Computed values

Within DFT-r2SCAN, In6N4PAs [P3m1] (+1% biaxial strain in the (0001) plane) (remark: doubtful) is found to have a total energy per atom referenced to zero strain of 1.656 meV atom⁻¹.
Within DFT-r2SCAN, Au₂Co₂TeO₆ [C2/m] (+4.5% biaxial strain in the (010) plane, other dimensions held) (remark: doubtful) is found to have a total energy per atom referenced to zero strain of 41.29 meV atom⁻¹.
Within SevenNet-l3i5 (machine-learned potential), high-temperature tetragonal La₂NiO₄ (+3% uniaxial strain along [001]) (remark: not the ground state) is found to have a total energy per atom referenced to zero strain of 6.786 meV atom⁻¹ and a uniaxial stress (tension positive) of 5.191 GPa.
Within rev-vdW-DF2, beta-TeO₂ (-1.6% uniaxial strain along [001]) is found to have a total energy per atom referenced to zero strain of 0.446 meV atom⁻¹ and a uniaxial stress (tension positive) of -0.477 GPa.
chalcopyrite CuBSe₂ (-0.5% biaxial strain in the (100) plane) was studied in PET-OMat-S (machine-learned potential), where its total energy per atom referenced to zero strain equals 0.377 meV atom⁻¹ and its average in-plane stress (σ_xx + σ_yy)/2 (tensile > 0) equals -0.701 GPa.
Ti₆C₃N₂ [C2/m] (-3% biaxial strain in the (010) plane, other dimensions held) was studied in SevenNet-l3i5 (machine-learned potential), where its total energy per atom referenced to zero strain equals 34.69 meV atom⁻¹ and its average in-plane stress (σ_xx + σ_yy)/2 (tensile > 0) equals -18.08 GPa.
NbMo2CrN2 [P4mm] (+1% biaxial strain in the (001) plane) was studied in SevenNet-0 (machine-learned potential), where its total energy per atom referenced to zero strain equals 1.952 meV atom⁻¹ and its average in-plane stress (σ_xx + σ_yy)/2 (tensile > 0) equals 2.545 GPa.
Within DFT-r2SCAN, ordered CuIn₀.₅Al₀.₅O₂ [P2/m] (+1% biaxial strain in the (100) plane) is found to have a total energy per atom referenced to zero strain of 1.529 meV atom⁻¹ and an average in-plane stress (σ_xx + σ_yy)/2 (tensile > 0) of 2.280 GPa.
Within DFT-HSE06, BaZnSb2 [P4/nmm] (+2.4% biaxial strain in the (001) plane, other dimensions held) is found to have a total energy per atom referenced to zero strain of 11.69 meV atom⁻¹ and an average in-plane stress (σ_xx + σ_yy)/2 (tensile > 0) of 2.413 GPa.
Within EAM (force field), Zr₅Ni₄Al [P4/m] (+1.6% uniaxial strain along [110], other dimensions held) is found to have a total energy per atom referenced to zero strain of 2.071 meV atom⁻¹ and a uniaxial stress (tension positive) of 2.377 GPa.
HfTi7O16 [P1] (-2% uniaxial strain along [001]) was studied in PET-MAD-S 1.6 (machine-learned potential), where its total energy per atom referenced to zero strain equals 2.278 meV atom⁻¹ and its uniaxial stress (tension positive) equals -3.183 GPa.
Within DFT-r2SCAN, BaMgAgGa [R3m] (+3.6% uniaxial strain along [0001]) (remark: doubtful) is found to have a total energy per atom referenced to zero strain of 5.930 meV atom⁻¹.
CaEu₂Al₆Ge₆ [P-31m] (-3% biaxial strain in the (0001) plane) was studied in MACE-MPA-0 (machine-learned potential), where its total energy per atom referenced to zero strain equals 12.04 meV atom⁻¹ and its average in-plane stress (σ_xx + σ_yy)/2 (tensile > 0) equals -3.048 GPa.
Within PET-MAD-S 1.6+D3(BJ) (machine-learned potential), cinnabar CdTe (+3.6% shear strain between [11-20] and [0001]) is found to have a total energy per atom referenced to zero strain of 2.071 meV atom⁻¹ and a shearing stress (τ) of 0.622 GPa.
Within DFT-PBEsol, ordered KZr₀.₅Ti₀.₅O₃ [Cm] (+0.8% uniaxial strain along [100]) is found to have a total energy per atom referenced to zero strain of 0.261 meV atom⁻¹ and a uniaxial stress (tension positive) of 0.793 GPa.
Mg2SnCdSe4 [C2/m] (-1.5% biaxial strain in the (010) plane) was studied in DFT-r2SCAN, where its total energy per atom referenced to zero strain equals 4.010 meV atom⁻¹ and its average in-plane stress (σ_xx + σ_yy)/2 (tensile > 0) equals -1.829 GPa.
Within PET-MAD-S 1.6 (machine-learned potential), ordered LaScHf₀.₅Zr₀.₅Pt₂ [C222] (+6.75% shear strain between [100] and [001]) is found to have a total energy per atom referenced to zero strain of 11.26 meV atom⁻¹ and a shearing stress (τ) of 2.326 GPa.
Cu2HgTiS4 [I-42m] (+2.25% uniaxial strain along [100], other dimensions held) was studied in WC, where its total energy per atom referenced to zero strain equals 3.018 meV atom⁻¹ and its uniaxial stress (tension positive) equals 2.114 GPa.
CdHg3STe3 [Amm2] (-1% biaxial strain in the (001) plane) was studied in Stillinger-Weber (force field), where its total energy per atom referenced to zero strain equals 1.099 meV atom⁻¹ and its average in-plane stress (σ_xx + σ_yy)/2 (tensile > 0) equals -0.567 GPa.
Ag3Cu5 [P2/m] (+1.5% biaxial strain in the (001) plane) was studied in DFT-PBEsol, where its total energy per atom referenced to zero strain equals 1.980 meV atom⁻¹ and its average in-plane stress (σ_xx + σ_yy)/2 (tensile > 0) equals 1.613 GPa.
Within PET-OMAD-S (machine-learned potential), WAl₅ [R32] (+2% biaxial strain in the (10-10) plane, other dimensions held) is found to have a total energy per atom referenced to zero strain of 13.77 meV atom⁻¹ and an average in-plane stress (σ_xx + σ_yy)/2 (tensile > 0) of 6.441 GPa.
Au₇Ag₂In₂ [C2/m] (+1% uniaxial strain along [001]) was studied in MACE-MPA-0 (machine-learned potential), where its total energy per atom referenced to zero strain equals 0.271 meV atom⁻¹ and its uniaxial stress (tension positive) equals 0.437 GPa.
Cu₂Ni₃Sn₂ [Cm] (+1.5% shear strain between [100] and [010]) was studied in PET-OMat-S (machine-learned potential), where its total energy per atom referenced to zero strain equals 0.275 meV atom⁻¹ and its shearing stress (τ) equals 0.344 GPa.
Within DFT-r2SCAN, ordered Ga₀.₇₅Al₀.₂₅P₀.₂₅As₀.₇₅ [Pmm2] (+1.5% uniaxial strain along [100]) is found to have a total energy per atom referenced to zero strain of 1.836 meV atom⁻¹ and a uniaxial stress (tension positive) of 1.812 GPa.